amorphous Ga-Zn oxide (Ga:Zn = 1:2), Zn atom (bonded to 3 O and 1 H; to 4 O without the defect; 1.69 Å from the defect) at an O vacancy holding two H (charge +2; as one H on metal and a hydroxyl; the missing O was bonded to 4 Zn; nearest metals Zn at 1.8 Å, Zn at 1.9 Å, Zn at 2.1 Å, Zn at 2.4 Å and Zn at 3.4 Å)
functional: HSE06 on r²SCAN geometries
remark: such values missed their lab check; a learned potential made the glass
quadrupole coupling C_Q of ⁶⁷Zn: 17.0 MHz

amorphous In-Zn oxide (In:Zn = 1:5), Zn atom (with a share of the trapped electrons; neighbours O at 1.95, 2.04 and 2.06 Å; nearest metal Zn at 2.46 Å; 1.81 Å from the defect) at an O vacancy (charge 0; the missing O was bonded to 4 Zn; nearest metals Zn at 1.7 Å, Zn at 1.7 Å, Zn at 1.8 Å, Zn at 2.4 Å and Zn at 3.2 Å)
functional: HSE06 on r²SCAN geometries
remark: such values missed their lab check; a learned potential made the glass
quadrupole coupling C_Q of ⁶⁷Zn: 17.1 MHz
field-gradient asymmetry η: 0.78

amorphous 1:3:2 indium-gallium-zinc oxide, Zn atom (neighbours O at 1.95, 1.97, 1.98 and 2.13 Å; nearest metal Ga at 2.95 Å; 2.15 Å from the defect) at interstitial H (charge +1; as a hydroxyl; nearest metals Zn at 2.2 Å, Zn at 2.4 Å, In at 2.6 Å, Zn at 2.6 Å and Ga at 2.9 Å)
functional: HSE06 on r²SCAN geometries
remark: such values missed their lab check; a learned potential made the glass; the sign means little, as η is near 1
quadrupole coupling C_Q of ⁶⁷Zn: 20.2 MHz
field-gradient asymmetry η: 0.99

amorphous In-Zn oxide (In:Zn = 1:2), Zn atom (bonded to 5 O; 2.45 Å from the defect) at interstitial H (charge +1; as a hydroxyl; nearest metals Zn at 2.5 Å, Zn at 2.6 Å, Zn at 2.6 Å, Zn at 2.7 Å and Zn at 2.9 Å)
functional: HSE06 on r²SCAN geometries
remark: such values missed their lab check; a learned potential made the glass
quadrupole coupling C_Q of ⁶⁷Zn: -23.8 MHz

amorphous 3:2:1 indium-gallium-zinc oxide, Zn atom (bonded to 4 O; 2.98 Å from the defect) at an O vacancy holding one H (charge +1; as H on metal; the missing O was bonded to 1 In, 2 Ga and 1 Zn; nearest metals Ga at 1.8 Å, In at 2.0 Å, Ga at 2.6 Å, Zn at 3.1 Å and Ga at 3.2 Å)
functional: HSE06 on r²SCAN geometries
remark: such values missed their lab check; a learned potential made the glass
quadrupole coupling C_Q of ⁶⁷Zn: 39.4 MHz

amorphous In-Ga-Zn oxide (In:Ga:Zn = 5:1:6), Zn atom (bonded to 4 O; 3.75 Å from the defect) at an O vacancy with one H 2.7 Å away (charge -1; as H on metal; the missing O was bonded to 1 In, 1 Ga and 1 Zn; the metals nearest to the vacant site are Ga at 1.6 Å, Zn at 1.7 Å, In at 2.3 Å, Zn at 3.2 Å and Zn at 3.7 Å)
functional: HSE06 on r²SCAN geometries
remark: such values missed their lab check; a learned potential made the glass; it may ionize in a larger cell; metals trap two of the electrons, and in HSE06 such forms are almost never as stable as charge +1
quadrupole coupling C_Q of ⁶⁷Zn: 15.8 MHz

amorphous 1:4:1 indium-gallium-zinc oxide, Zn atom (bonded to 4 O; 2.42 Å from the defect) at an O vacancy holding two H (charge +2; as one H on metal and a hydroxyl; the missing O was bonded to 2 Ga and 1 Zn; nearest metals Ga at 1.9 Å, Ga at 2.2 Å, Zn at 2.6 Å, Ga at 3.0 Å and Ga at 3.6 Å)
functional: HSE06 on r²SCAN geometries
remark: such values missed their lab check; a learned potential made the glass
quadrupole coupling C_Q of ⁶⁷Zn: 22.1 MHz

amorphous In-Ga-Zn oxide (In:Ga:Zn = 1:3:6), Zn atom (bonded to 4 O; 2.42 Å from the defect) at interstitial H (charge -1; as a hydroxyl; nearest metals Zn at 2.4 Å, Ga at 2.4 Å, Ga at 2.6 Å, Ga at 2.8 Å and Zn at 3.1 Å)
functional: HSE06 on r²SCAN geometries
remark: such values missed their lab check; a learned potential made the glass; metals trap two of the electrons, and in HSE06 such forms are almost never as stable as charge +1; the sign means little, as η is near 1
quadrupole coupling C_Q of ⁶⁷Zn: -20.2 MHz